First-principles data

hexagonal La2O3 (P-3m1), Fe on La's site, net spin 6 μB at charge +3 and 7 μB at charge +2, in a metastable form at charge +3 by DFT-r2SCAN (remark: the same atoms are lower as another defect; may be a broken-symmetry spin state; the spin is unsure; a lower electronic state was found; from an extrapolated curve; such barriers missed their lab check, and real ones can be far lower) => Marcus activation energy for electron capture by the defect in charge state +3 1.96 eV
α-alumina, osmium on the aluminum site, charge -2, spin 1/2, about C1 symmetry, nucleus: Al with 6 O at 1.74 to 2.05 Å, 3.53 Å from the atom with the most spin by DFT-HSE06 (remark: this charge is never the stable one; the isotropic part lacks core polarization) => isotropic component of the aluminum-27 hyperfine interaction 6.41 MHz, axial part b of the aluminum-27 hyperfine interaction (A∥ = A$_{iso}$ + 2b) 0.84 MHz
wurtzite ZnO with Ca on 25% of the cation sites, (0001) film at +3% biaxial strain, one quasi-random Zn36Ca12O48 cell, lowest unconstrained path found for polarization reversal in 48 formula units by HSE06 on r2SCAN+rVV10 geometries => computed band gap (at the transition state) 3.1 eV
pristine (0001) facet of Co, ordered monolayer of the alcohol C12H26O (R-OH → RO* + ½ H2, R = dodecyl), 1-molecule cell, 4.76 molecules/nm² by r2SCAN+rVV10 on rev-vdW-DF2 geometries (remark: not checked against measurements) => energy change per molecule on reaction of the gas with the uncoated surface (negative if energy is released) -1.95 eV, work function of the bare surface 5.12 eV